First-principles data

| compound | space group | system | theory | remark | result |
|---|---|---|---|---|---|
| RuAl | Pm-3m | interstitial He, most stable site, He next to 2 Ru and 4 Al, He taken from He gas | RPBE on rescaled r²SCAN geometries | not checked against measurements | heat of solution without zero-point correction 4.70 eV; energy of solution corrected for zero-point vibrations using r2SCAN frequencies 4.80 eV |
| MoO2I adsorbed on Si-terminated hexagonal MoSi2(10-11) | - | - | optB88-vdW//rev-vdW-DF2 | the same calculation in rev-vdW-DF2 missed its lab check | adsorption energy E_ads (negative = bound) -4.94 eV; E_form using solid Mo and HI, H2O and H2 gases as references -3.50 eV |
| wurtzite gallium mononitride | - | substitutional Sb on the Ga site, in its lowest form at each charge | DD-r²SCAN | not checked against measurements | lowest eigenvalue of the elastic dipole tensor in charge state +1, with the Fermi level at the VBM (positive for lattice expansion) 9.1 eV; median eigenvalue of Pij for q = +1 and EF = Ev (positive = lattice expansion) 13.0 eV; most positive principal value of the elastic dipole tensor for charge state +1, Fermi level pinned at the VBM (positive for an expansive defect) 14.3 eV |
| rutile cell of 8 TiO2 formula units in which 2 La and 1 Mo occupy Ti sites | - | lowest arrangement found, stress-free, space group P1, the ideal rutile cell's axes a ≤ b, single domain at 0 K and fixed strain | r²SCAN+rVV10 with PBEsol's Born charges and ε∞ | this method missed its lab check; the rutile cell is partly reconstructed; the cell is polar, so this may be a frozen ferroelectric's response; undoped rutile TiO2 comes out much too soft | smallest principal component of the static permittivity tensor 15.1; middle eigenvalue of ε_static 21.4; max. principal static k-value 72.3 |
| pristine Cu(111) against a methylated amorphous SiO2 model of SiOCH bearing 2.8 Si-CH3 and 1.4 OH groups per nm² | - | initial uptake of triethylaluminium after the inhibitor (dimethylamino)trimethylsilane (100 Pa; a full layer wherever it stays), precursor at 10 Pa | transition-state theory on rev-vdW-DF2//r²SCAN+rVV10 (no better than guessing on published processes) | this method missed its lab check on sticking probabilities; first steps on ideal surfaces, not a film's selectivity; one patch of a glass that a learned potential made; the limits are for a further step that takes 1 s or no time; the slab may have a lower form; this approach missed its lab check on selectivity; uptake on Cu(111) may be too high | log10 uptake-rate ratio, Cu(111) over SiOCH, at 150 °C (lower bound) 10.7; log10 uptake-rate ratio, Cu(111) over SiOCH, at 250 °C (lower bound) 8.9; log10 uptake-rate ratio, Cu(111) over SiOCH, at 350 °C (lower bound) 7.7; upper bound on log10 of the uptake-rate ratio, Cu(111) to SiOCH, at 150 °C 13.6; upper bound on log10 of the uptake-rate ratio, Cu(111) to SiOCH, at 250 °C 12.3; upper bound on log10 of the uptake-rate ratio, Cu(111) to SiOCH, at 350 °C 11.3 |
| bare ruthenium (0001) substrate compared with a beta-Si3N4 (0001) substrate exposing 6.0 OH and 6.0 NH sites per nm² | - | initial uptake of tricarbonyl(1,3-cyclohexadiene)ruthenium with no inhibitor, precursor at 10 Pa | transition-state theory on optB88-vdW//r²SCAN+rVV10 (no better than guessing on published processes) | r2SCAN+rVV10 missed its lab check on sticking probabilities; first steps on ideal surfaces, not a film's selectivity; the limits are for a further step that takes 1 s or no time; the slab has a lower form; this approach missed its lab check on selectivity; uptake on Ru(0001) may be too high | lower bound on log10 of the Ru(0001):hydroxylated Si3N4 uptake-rate ratio at 150 °C 10.6; lower bound on log10 of the Ru(0001):hydroxylated Si3N4 uptake-rate ratio at 250 °C 9.5; lower bound on log10 of the Ru(0001):hydroxylated Si3N4 uptake-rate ratio at 350 °C 8.7; upper bound on log10 of the Ru(0001):hydroxylated Si3N4 uptake-rate ratio at 150 °C 14.0; upper bound on log10 of the Ru(0001):hydroxylated Si3N4 uptake-rate ratio at 250 °C 12.3; upper bound on log10 of the Ru(0001):hydroxylated Si3N4 uptake-rate ratio at 350 °C 11.0 |
| tantalum monoarsenide | I41md, #109 | freestanding 1.17-nm-thick (001)-oriented thin film, 8 atomic layers, unlike faces with the top one Ta-terminated, 300 K, current along the less conductive in-plane <100> axis | RPBE on rescaled r²SCAN geometries | not checked against measurements; a lower magnetic state may have been missed | ballistic conductance divided by width (Gb/W) 4.04 G₀/nm; G_ballistic/A 0.264 ×10¹⁵ S/m²; ballistic G/A as a fraction of the bulk value 6.53; conductivity normalised by its bulk value at the same constant τ 4.31; percentage of ballistic conductance carried by majority-spin electrons 54 % |
| gas-phase dissociative ionization e⁻ + GaMeEt → GaMe + C2H5⁺ + 2 e⁻ | - | - | CCSD(T)//ωB97X-D3(BJ) | not checked against measurements | thermodynamic threshold energy at 0 K 9.27 eV |
| the gas-phase dissociation Si(allyl)H3 → SiH3 + allyl | - | - | r²SCAN-D4//ωB97X-D3(BJ) | not checked against measurements | bond dissociation energy D_0 2.67 eV |
| PH3 adsorbed on OH-terminated amorphous HfO2 (6.7 OH nm⁻²) | - | coverage 0.84 per nm², intact | RPA@PBEsol//r²SCAN+rVV10 | not checked against measurements; one small patch, and a learned potential made the glass | adsorption energy (negative if bound) -0.46 eV |
| loss of neutral SiH3 from gas-phase Te(SiH3)⁺ to give Te⁺ | - | - | ωB97M-V//ωB97X-D3(BJ) | not checked against measurements | ΔE_diss(0 K) 3.15 eV |
| substitutional F at the O site in a-InGaZnO with In:Ga:Zn = 3:1:1 | - | at an O site originally bonded to Zn at 1.96 Å, Zn at 2.06 Å, In at 2.08 Å, Zn at 2.14 Å, Fermi level at the conduction band minimum, against ½F2 and ½O2 | HISS | a learned potential made the glass; not checked against measurements; one site in one model; the ion has left its site, so it's more like an interstitial near a neutral vacancy | defect formation energy E^f[X^q] for q = -1 0.04 eV |
| surface reaction Mo(HN(CH3)2)(NH)(ads) → Mo(NH)(ads) + HN(CH3)2(ads) on Mo/N-terminated β-Mo2N(001) | - | - | RPBE//rev-vdW-DF2 | this method puts whole depositions too far uphill; the program warned about an electronic state | reaction energy for separately adsorbed reactants and products 0.43 eV |
| InGaZnO4 with an amorphous structure | - | Ga atom (bonded to 5 O; 3.56 Å from the defect) at an O vacancy (charge +2; the missing O was bonded to 1 In, 1 Ga and 2 Zn; nearest metals Ga at 2.0 Å, Zn at 2.1 Å, Zn at 2.2 Å, In at 2.4 Å and Ga at 3.5 Å) | r2SCAN | not checked against measurements; a learned potential made the glass; without the cell's charged background, about 0.2 eV higher per unit of positive charge; with the core hole its sign may differ | initial-state Ga 1s core-level binding energy shift relative to the Ga average in the defect-free film -0.20 eV; initial-state chemical shift of the Ga 1s XPS binding energy from the same atom's defect-free value -0.04 eV |
| PtSn4-type Sn4Ir | - | r2SCAN structure, axes c < a < b | PBEsol + Boltzmann transport with a constant mean free path | the same calculation in r2SCAN missed its lab check | ordinary RH at 295 K (H ∥ a, low-field limit, negative if electron-like) 4.59 ×10⁻¹⁰ m³/C; normal Hall coefficient at 295 K (low field along b, negative for n-type conduction) 5.71 ×10⁻¹⁰ m³/C; low-field ordinary Hall coeff. (295 K, B ∥ c, n-type negative) 3.82 ×10⁻¹⁰ m³/C; direction-averaged ordinary low-field Hall coefficient RH at 295 K (negative for electrons) 4.71 ×10⁻¹⁰ m³/C |
| bare Mo(110) surface | - | reaction HfCl4 → HfCl3* + Cl* at a full inhibitor layer of 3-hexyne (bound by hexyne → C6H9* + ½ H2; 3.3 per nm²), less one molecule per cell,, 1.54 nm² cell, gas at 10 Pa | transition-state theory on r²SCAN+rVV10 | not checked against measurements; from a constrained structure, not a true saddle; the rate leaves out the wait in a deeper state, so may be far too fast; the top may be a constrained point on the way into the layer; with estimated vibrations | Arrhenius activation energy of the reaction from the adsorbed state at 250 °C 0.24 eV; log10 of the frequency factor for reaction of the adsorbed molecule in s⁻¹ at 250 °C 12.8; log10 of the forward rate constant from the adsorbed state (s⁻¹) at 250 °C 10.6; log kb (base 10, backward reaction, s⁻¹) at 250 °C -4.6; base-10 logarithm of the reactive sticking coefficient, 250 °C -1.8 |